- Si-H/NH-terminated β-Si3N4(0001) (6.0 and 6.0 nm⁻², respectively), reaction RuO4 → RuO4(H)* (in which the surface's Si-H bond parts, with what it took from the surface in brackets), 1.50 nm² periodic slab, gas held at 10 Pa: transition-state theory on rev-vdW-DF2//r2SCAN+rVV10 (remark: this method missed its lab check on sticking probabilities; an electron probably moves on adsorption; the path was followed in a higher electronic state; with estimated vibrations) common logarithm of the net per-site reaction rate in s⁻¹ at 150 °C, competition from other reactions ignored 1.9, common logarithm of the net per-site reaction rate in s⁻¹ at 250 °C, competition from other reactions ignored 1.8, common logarithm of the net per-site reaction rate in s⁻¹ at 350 °C, competition from other reactions ignored 1.7, common logarithm of the net per-site reaction rate in s⁻¹ at 450 °C, competition from other reactions ignored 1.7
- Mo in Im-3m, in shear on (001) along [100], other stresses relaxed: r2SCAN volumetric strain at a shear strain of 21% 2.0 %, volumetric strain at a shear strain of 24.5% 2.7 %, volumetric strain at a shear strain of 26.2% 3.1 %, volumetric strain at a shear strain of 28% 3.4 %
- Ta(NtBu)(NEt2)3 adsorbed on Si(100)-(2×1), with one H on each dimer atom, intact molecule, surface coverage 0.42 nm^-2: r2SCAN+rVV10 Q_Bader(adsorbate), net -0.02 e, vacuum level shift upon adsorption -0.16 eV
- YF3(010), reaction Y* + 3 F* + 3 HCl(g) → Y vacancy + YCl3(g) + 3 HF(g) at a top Y atom (originally bonded to 8 F), 1.66 nm² cell: rev-vdW-DF2//r2SCAN+rVV10 (remark: r2SCAN+rVV10 missed its lab check on which materials etch) ΔE_overall per atom removed 5.90 eV
- wurtzite AlN in P63mc, Fe on Al's site, in its lowest form at each charge: DD-r2SCAN (remark: not checked against measurements) charge-state transition level (1+/0) referenced to the VBM 0.73 eV, pressure coefficient of the energy separation from the VBM up to the (+1/0) level 7 meV/GPa, pressure coefficient of the (+1/0) transition level relative to the conduction band, as depth below the CBM 37 meV/GPa
- the gas-phase dissociative ionization e⁻ + SiOFBr → SiFBr + O⁺ + 2 e⁻: PBE0-D3(BJ)//ωB97X-D3(BJ) (remark: not checked against measurements) Eth (thermochemical, 0 K) 19.10 eV
- InGaZnO4 in P2/m, Mn on Ga's site, Ga and Zn ordered in rows, charge +1, spin 3/2, about Cs symmetry, nucleus: In with 6 O at 2.15 to 2.33 Å, 3.65 Å from the atom with the most spin: PBEsol on HSE06 geometries CQ(¹¹⁵In) 233 MHz, net unpaired spin inside the atomic Voronoi polyhedron 0.004 electrons
- amorphous 1:1:4 indium-gallium-zinc oxide, Ga atom (bonded to 4 O at 1.79 to 1.86 Å), defect-free quenched configuration #4: HSE06 on r2SCAN geometries (remark: such values missed their lab check; a learned potential made the glass) ⁷¹Ga C_Q 13.8 MHz
- SiH(NMe2)3 adsorbed on dried amorphous SiO2, with strained, exposed Si and 1.4 free OH per nm², intact molecule, surface coverage 0.69 nm^-2: RPBE-D3//r2SCAN+rVV10 (remark: the same calculation in r2SCAN+rVV10 missed its lab check; one small patch, and a learned potential made the glass; the surface is metastable, as it has a lower form; at best metastable, as a reacted form is lower in r2SCAN+rVV10) adsorption energy E_ads (negative = exothermic) -1.50 eV
- amorphous In-Ga-Zn oxide (In:Ga:Zn = 5:1:6), In atom (neighbours O at 2.10, 2.15, 2.19, 2.30, 2.36 and 2.38 Å; nearest metal Zn at 3.07 Å; 2.57 Å from the defect) at interstitial H (charge +1; as a hydroxyl; nearest metals Zn at 2.5 Å, In at 2.6 Å, In at 2.7 Å, In at 3.1 Å and Ga at 3.2 Å): r2SCAN (remark: such values missed their lab check, which had only other elements; a learned potential made the glass) ¹¹⁵In nuclear quadrupole coupling constant (C_Q) 180 MHz, quadrupole asymmetry parameter η 0.70
- dissociative electron attachment to gas-phase CF3Cl yielding F⁻ and CF2Cl: CCSD(T)//ωB97X-D3(BJ) (remark: not checked against measurements) Eth (thermochemical, 0 K) 1.91 eV
- slab model of the monoclinic ZrO2 (011) surface (P21/c, free-standing, 8 cation layers), after adsorption of 5 H2O per 38 Å² on each of the two surfaces: r2SCAN+rVV10 (remark: not checked against measurements) interlayer spacing between cation layers 1 and 2 (numbered from the surface, averaged over both faces) 1.597 angstrom, interlayer spacing between cation layers 2 and 3 (numbered from the surface, averaged over both faces) 2.123 angstrom, interlayer spacing between cation layers 3 and 4 (numbered from the surface, averaged over both faces) 1.586 angstrom, interlayer spacing between cation layers 4 and 5 (numbered from the surface, averaged over both faces) 2.131 angstrom
- a-InZnO (In:Zn = 2:1), In atom (bonded to 6 O at 2.11 to 2.27 Å), defect-free quenched configuration #1: LAK on r2SCAN geometries (remark: such values missed their lab check, which had only other elements; a learned potential made the glass) ¹¹⁵In nuclear quadrupole coupling constant (C_Q) 189 MHz
- a-GaZnO (Ga:Zn = 1:1), Ga atom (bonded to 3 O and 1 H; to 4 O without the defect; 1.64 Å from the defect) at an O vacancy holding two H (charge +2; as one H on metal and a hydroxyl; the missing O was bonded to 2 Ga and 1 Zn; nearest metals Ga at 1.7 Å, Ga at 2.1 Å, Zn at 2.2 Å, Zn at 3.3 Å and Zn at 3.5 Å): HSE06 on r2SCAN geometries (remark: such values missed their lab check; a learned potential made the glass) ⁷¹Ga C_Q 19.0 MHz
- surface reaction cyclo[CCH2CH2CHCHCH2CH2CH](ads) → cyclo[CCCH2CH2CHCHCH2CH2](ads) + H(ads) on Ru(0001): harmonic transition-state theory on RPBE//rev-vdW-DF2 200 °C forward rate constant, log10(k/s⁻¹) 13.0, 300 °C forward rate constant, log10(k/s⁻¹) 13.1, 400 °C forward rate constant, log10(k/s⁻¹) 13.1, log10 of the reverse rate constant in s⁻¹ at 300 °C, per site at unit coverages 7.4
- titanium trialuminide in I4/mmm, molybdenum incorporated on the titanium sublattice (Mo_{Ti}), chemical-potential range limited by precipitation of the pure elements or by vacancies forming spontaneously, without other compounds as competing phases: RPBE on r2SCAN geometries (remark: not checked against measurements) defect formation energy of dissolved Mo, Ti-rich chemical potentials, bulk Mo reference 0.17 eV, defect formation energy of dissolved Mo, Al-rich chemical potentials, bulk Mo reference -1.38 eV
- one HF molecule on free-standing monolayer 1H-MoS2 with one Mo vacancy, physisorbed configuration: r2SCAN+rVV10 d(COM–sheet mid-plane) 4.26 angstrom, lateral distance of the center of mass from the defect center 3.53 angstrom, angle between the line from the molecule's F to its H and the normal that points away from the sheet 145 degrees, Bader charge of the molecule -0.06 e, minimum distance between H of the molecule and S of the sheet 2.12 angstrom, F-H bond length in the molecule 0.951 Å
- cubic boron arsenide, cobalt incorporated on the boron sublattice (Co_{B}), total magnetic moment 2 μB for q = 0 and 3 μB for q = -1: r2SCAN (remark: such values missed their lab check) reorganization energy in charge state 0, from the optimized geometry of charge state -1 0.06 eV, Huang–Rhys factor in charge state 0, starting from the geometry of charge state -1 2.7, effective phonon energy ħΩ in charge state 0, along the 0/-1 configuration coordinate 21 meV, reorganization energy in charge state -1, from the optimized geometry of charge state 0 0.08 eV, Huang–Rhys factor in charge state -1, starting from the geometry of charge state 0 3.3, effective phonon energy ħΩ in charge state -1, along the 0/-1 configuration coordinate 23 meV
- amorphous 4:2:3 indium-gallium-zinc oxide, O atom (of a hydroxyl; neighbours In at 2.14 Å (which has 5 O), In at 2.22 Å (6 O); H at 0.974 Å; 0.97 Å from the defect) at interstitial H (charge -1; as a hydroxyl; nearest metals In at 2.6 Å, In at 2.7 Å, In at 3.0 Å, Zn at 3.0 Å and In at 3.2 Å): r2SCAN ΔSCF (remark: a learned potential made the glass; metals trap two of the electrons, and in HSE06 such forms are almost never as stable as charge +1; without the cell's charged background, about 0.2 eV higher per unit of positive charge) XPS chemical shift ΔEb of the O 1s level relative to its mean in the defect-free film 1.12 eV
- MgO in Fm-3m, vacancy of O next to a vacancy of O, charge +1, spin 1/2, about D2h symmetry, nucleus: O with 6 Mg at 2.09 to 2.12 Å, 3.7 Å from the atom with the most spin, mean of 4 alike: HSE06 oxygen-17 hyperfine interaction tensor eigenvalue closest to zero 4.77 MHz, oxygen-17 hyperfine interaction tensor eigenvalue with the middle absolute value 9.33 MHz, ¹⁷O principal hyperfine coupling constant (largest in magnitude) 11.4 MHz, core-polarisation term of the isotropic ¹⁷O HFCC 0.64 MHz
- fluorine interstitial in a-In2O3, at a site where it rests at charge -1 as a fluoride ion, with F bonded to In at 2.24 Å, In at 2.40 Å, In at 2.41 Å, In at 2.58 Å, Fermi level at the conduction band minimum, against ½F2: DD-PBE0 (remark: a learned potential made the glass; not checked against measurements; one site in one model) defect formation energy E^f[X^q] for q = -1 -3.58 eV
- α-aluminum oxide, interstitial gold atom (Au_{i}), defect charge of +1: r2SCAN (remark: such values missed their lab check) O 1s initial-state CLS (binding-energy scale, perfect-crystal reference) of one atom at a distance of 1.3 Å from the defect centre 1.00 eV, O 1s initial-state CLS (binding-energy scale, perfect-crystal reference) of one atom at a distance of 1.8 Å from the defect centre 0.76 eV, O 1s initial-state CLS (binding-energy scale, perfect-crystal reference) of one atom at a distance of 2.1 Å from the defect centre 1.41 eV, O 1s initial-state CLS (binding-energy scale, perfect-crystal reference) of one atom at a distance of 2.4 Å from the defect centre 0.16 eV, O 1s initial-state CLS (binding-energy scale, perfect-crystal reference) of one atom at a distance of 2.6 Å from the defect centre -0.55 eV, O 1s initial-state CLS (binding-energy scale, perfect-crystal reference) of one atom at a distance of 2.7 Å from the defect centre 1.36 eV
- reactant complex of the gas-phase oxidative addition Rh(acac)(CO) + HI → RhH(acac)I(CO), singlet; acac: acetylacetonate: PBE0-D3(BJ)//ωB97X-D3(BJ) (remark: not checked against measurements) enthalpy minus the summed enthalpies of the isolated reactants, all at 298 K -94.8 kJ/mol
- O-vacancy defect in an a-Ga-Zn-O film composition of Ga:Zn = 5:1 (atomic), N = 174 atoms, sample 1: HISS (remark: a learned potential made the glass; not checked against measurements; corrected for the glass's own relaxation) energy separation EC − ET for the +2/0 transition between the lowest-energy sites of the two charge states 0.48 eV
- pristine monoclinic HfO2(-111), intact adsorbed HCOOH, surface concentration Γ = 0.76 nm⁻²: r2SCAN on r2SCAN+rVV10 geometries (remark: at best metastable, as a reacted form is lower) change in the vacuum energy level from the adsorbate-free to the adsorbate-covered surface -0.23 eV
- interstitial hydrogen near the interface between amorphous HfO2 and the underlying amorphous InGaZn4O7, d = 4.7 Å from interface 1 into a-HfO2, bonding: 1 O (q = +1), 3 Hf (q = -1): TASK (remark: one site in one model; shallow levels aren't counted) only stable charge state within the gap of amorphous InGaZn4O7 1 e
- decomposition of adsorbed COOH to adsorbed CO and adsorbed OH on the Rh(211) surface: RPBE//rev-vdW-DF2 (remark: not checked against measurements) ΔrE for separately adsorbed species -0.92 eV
- reaction Si2H6* → 2 SiH3* on Si-terminated tetragonal MoSi2(112) precovered with 12.1 O per nm², A = 1.24 nm²: harmonic transition-state theory on rev-vdW-DF2 (remark: this method missed its lab check on clean surfaces' barriers; the layer has a lower arrangement that the search missed; the surface itself rearranges; the layer rearranges into a lower form than its reference; may include a further rebuilding of the surface; only an estimate, as no saddle converged) log10(reaction probability per collision from the gas) at 300 °C, site blocking by the layer ignored -17.4
- CuAu-I ordered InGaAs2, silicon incorporated on the gallium sublattice next to an interstitial hydrogen atom (Si_{Ga}–H_{i}), In and Ga in alternate (001) planes (the real alloy is mostly random), charge 0, Cs symmetry, local vibrational mode: the 4th highest of 5: r2SCAN harmonic wavenumber ν̃ 379 1/cm, harmonic LVM frequency ω with ³⁰Si instead of ²⁸Si as the defect Si atom 368 1/cm
- CH3NH2 on Si-terminated TiSi(210) (b < c < a setting): optB88-vdW//rev-vdW-DF2 (remark: the same calculation in rev-vdW-DF2 missed its lab check on binding energies) Gibbs adsorption energy within the harmonic approximation at 200 °C and 10 Pa -0.16 eV, Gibbs adsorption energy within the harmonic approximation at 300 °C and 10 Pa 0.08 eV, Gibbs adsorption energy within the harmonic approximation at 400 °C and 10 Pa 0.32 eV
- the gas-phase dissociative electron attachment e⁻ + SeH(SH) → Se(SH)⁻ + H: r2SCAN-D4//ωB97X-D3(BJ) (remark: not checked against measurements) Eth (thermochemical, 0 K) 0.90 eV
- extra In atom at an interstitial site inside free-standing monolayer InSe: rev-vdW-DF2 (remark: the same atoms are lower as another defect; not checked against measurements) neutral-state formation energy with the In chemical potential set to elemental solid In 2.34 eV, defect formation energy in the neutral charge state, In-rich limit 2.34 eV, defect formation energy in the neutral charge state, Se-rich limit 3.22 eV